Simulation summary

formula & symmetry & system & functional & result \\
\hline
Mn1 Rh1 Sb1 & F-43m, cubic & - & mBEEF & average DOS within approximately ±0.4 eV of the Fermi level 0.641 states/eV per atom; spin polarization near the Fermi level -1.11 %; largest atomic spin magnetic moment 4.021 Bohr magnetons \\
TaNb5N6 & P-6m2 & - & r2SCAN meta-GGA & average DOS within approximately ±0.4 eV of the Fermi level 0.193 states/eV per atom \\
Ge1 P2 & Pa-3, cubic & - & HSE12s & average DOS within approximately ±0.4 eV of the Fermi level 0.166 states/eV per atom \\
In3 Zr1 & Fmmm, orthorhombic & - & DFT (PBEsol) & average DOS within approximately ±0.4 eV of the Fermi level 0.389 states/eV per atom \\
Co2 La1 Ti2 & Fmmm, orthorhombic & - & vdW-DF-cx & average DOS within approximately ±0.4 eV of the Fermi level 0.922 states/eV per atom \\
Al1 Co2 Ni1 Ti2 & P2/m, monoclinic & - & r2SCAN meta-GGA & average DOS within approximately ±0.4 eV of the Fermi level 0.804 states/eV per atom \\
Cr2 Hf1 Mo2 Zr1 & Imm2, orthorhombic & - & DFT (PBEsol) & average DOS within approximately ±0.4 eV of the Fermi level 0.721 states/eV per atom; GH 64.55 GPa; E_Hill 175.0 GPa; highest Γ-point phonon frequency of the simulation cell 351.2 cm-1; mixing enthalpy with respect to F-43m HfZrCr4 and F-43m HfZrMo4 20.54 meV atom⁻¹; Poisson's ratio from the Hill-averaged bulk and shear moduli 0.355 \\
Y10PN & P2/m & +2% biaxial strain in the (001) plane & HISS & average DOS within approximately ±0.4 eV of the Fermi level 1.022 states/eV per atom; E_strain 9.434 meV atom⁻¹; avg. in-plane stress (+ = tension) 2.403 GPa \\